{"formula": "Co3AlNi4", "sg": "P2/m", "xc": "HSE06", "remark": "doubtful: it includes the strain energy of another functional's geometry", "formation energy [eV/atom]": -0.17}
{"formula": "ordered CdGe₀.₅Si₀.₅As₂", "sg": "#121", "xc": "r2SCAN", "formation energy [eV/atom]": -0.09}
{"formula": "Co2 Ir1 Ni2 Si10", "sg": "#160", "xc": "PBEsol", "formation energy [eV/atom]": -0.54}
{"formula": "Au5 Mn1", "sg": "#65", "xc": "LDA", "remark": "doubtful: it includes the strain energy of another functional's geometry", "formation energy [eV/atom]": 0.09}
{"formula": "Bi1 Te1 Y2", "sg": "#227", "xc": "SevenNet-0 (machine-learned potential)", "formation energy [eV/atom]": -1.17}
{"formula": "Ga2 O2 Sn5 Zr1", "sg": "#38", "xc": "r2SCAN", "formation energy [eV/atom]": -0.44}
{"formula": "Li1 Mn1 O4", "sg": "#63", "xc": "HSE06", "formation energy [eV/atom]": -1.01}
{"formula": "PoSe2", "sg": "R-3m", "xc": "rev-vdW-DF2", "formation energy [eV/atom]": -0.11}
{"formula": "C₆HI₂N₃O₆", "sg": "#5", "xc": "N12", "remark": "doubtful: it includes the strain energy of another functional's geometry", "formation energy [eV/atom]": 0.03}
{"formula": "Al1 Cu1 Ir1", "sg": "#74", "xc": "r2SCAN+rVV10", "remark": "doubtful: it includes the strain energy of another functional's geometry", "formation energy [eV/atom]": -0.28}
{"formula": "SrIrRhO6", "sg": "P-31c", "xc": "PBEsol", "formation energy [eV/atom]": -1.31}
{"formula": "La4SnPTe2", "sg": "P2/m", "xc": "BEEF-vdW", "formation energy [eV/atom]": -1.40}
{"formula": "ordered As₂Te₁.₅S₁.₅", "sg": "#8", "xc": "r2SCAN-L", "remark": "doubtful: it includes the strain energy of another functional's geometry", "formation energy [eV/atom]": -0.03}
{"formula": "Li4Zn3", "sg": "R-3m", "case": "started as C2/m", "xc": "WC", "formation energy [eV/atom]": -0.16}
{"formula": "C₁₆H₂₄Cl₄CuN₂", "sg": "#5", "xc": "rVV10", "formation energy [eV/atom]": -0.28}
{"formula": "Al1 Pd7", "sg": "#139", "xc": "PBEsol", "formation energy [eV/atom]": -0.34}
{"formula": "Pd6Se", "sg": "R-3m", "xc": "r2SCAN", "formation energy [eV/atom]": -0.03}
{"formula": "Sr2PtIn3Ga4", "sg": "P-4m2", "xc": "HSE06", "formation energy [eV/atom]": -0.47}
{"formula": "ordered Sn₁.₅Si₁.₅N₄", "sg": "#6", "xc": "r2SCAN", "remark": "doubtful: two programs disagree under PBEsol", "formation energy [eV/atom]": -0.45}
{"formula": "Ag1 Al4 Cu2 Ir1", "sg": "#156", "xc": "r2SCAN", "formation energy [eV/atom]": -0.40}
{"formula": "Pd2Ag3", "sg": "R-3m", "xc": "r2SCAN", "formation energy [eV/atom]": -0.07}
{"formula": "Al3 As5 Ga4 P2", "sg": "#160", "xc": "PBEsol", "formation energy [eV/atom]": -0.39}
{"formula": "Au2 Ba1", "sg": "#191", "xc": "HSE06", "remark": "doubtful: it includes the strain energy of another functional's geometry", "formation energy [eV/atom]": -0.72}
{"formula": "ordered MoS₀.₅Se₁.₅", "sg": "#25", "xc": "rev-vdW-DF2", "formation energy [eV/atom]": -0.78}
{"formula": "Ti3Pb", "sg": "Cmcm", "xc": "HSE06", "formation energy [eV/atom]": -0.09}
{"formula": "PbSn2HgSe4", "sg": "Imma", "case": "Imma order with 46% unlike pairs", "xc": "PET-OMat-S (machine-learned potential)", "formation energy [eV/atom]": -0.37}
{"formula": "Ag1 Au1 Na2 Te2", "sg": "#187", "xc": "r2SCAN", "formation energy [eV/atom]": -0.62}
{"formula": "C1 Si4 Sn1", "sg": "#156", "xc": "BEEF-vdW", "formation energy [eV/atom]": 0.29}
{"formula": "Ge1 O3 Ti1", "sg": "#38", "xc": "PBEsol", "formation energy [eV/atom]": -2.28}
{"formula": "Na6O2ClBr", "sg": "Cmmm", "xc": "LAK", "remark": "doubtful: it includes the strain energy of another functional's geometry", "formation energy [eV/atom]": -1.69}
{"formula": "Co4 Cu1 Ti3", "sg": "#166", "xc": "PBEsol", "formation energy [eV/atom]": -0.36}
{"formula": "C3 Hf1 Ta2 V1", "sg": "#8", "xc": "r2SCAN", "formation energy [eV/atom]": -0.77}